Computed values

Formula; Space group; System; Functional; Remark; Result
Ta3W2C5(010) surface; Immm; d_slab = 6.6 Å; GGA-PBEsol; -; surface energy per unit area 1.69 J/m2
Ac2SnAt2; -; As substituting for Sn in a sheet, 1 in 7; GGA-PBEsol; doubtful; workfunction 4.02 eV